First-principles data

crystal  space group  case  theory  volume [Å^3/atom]
BaSrTi2O6  Cm  -1% biaxial strain in the (001) plane  PBEsol  12
KLaSn2O6  P4/mmm  -  WC  13
Co2NiSi6  I4/mmm  -  GFN1-xTB (tight binding)  14
ordered Si0.5Ge0.5  No. 187  -  PET-OMAD-S (machine-learned potential)  21